First-principles data

We ran HSE06 on hexagonal NaNbS₂ [P-6m2] (-2% biaxial strain parallel to (0001)) and found that its mean electron effective mass is 0.47 electron masses. When triclinic C₁₄H₁₂Br₄ [P-1] (at 1.5 gigapascals) is calculated with r2SCAN+D3(BJ)-ATM, the mean electron effective mass is 0.90 electron masses. We ran HSE06 on monoclinic BiNaO₆Sn₂ [C2/m] and found that its mean electron effective mass is 0.57 electron masses. When trigonal Mg₆S₂SeTe₃ [P3m1] is calculated with PBEsol, the mean electron effective mass is 0.22 electron masses.